{"compound": "Ni2Te3O8", "space_group": "C2/c", "method": "r²SCAN (on a learned potential's structures, which DFT didn't relax again where its forces were small, with any size correction from that potential's own relaxations)", "migration barrier for interstitial Cu along the easiest path [eV]": 0.979}
{"compound": "DyMg4O(BO3)3", "space_group": "Cm", "method": "G₀W₀@r²SCAN", "remark": "4f levels left out", "computed band gap by G0W0 [eV]": 7.43}
{"compound": "Cu2InGaTe4", "space_group": "I-4", "system": "(101) surface", "method": "r²SCAN+rVV10", "surface energy [J/m²]": 0.53}
{"compound": "zirconium nitride (Zr5N2)", "space_group": "C2/c", "system": "(110) face", "method": "DFT (PBEsol)", "surface energy [J/m²]": 2.13}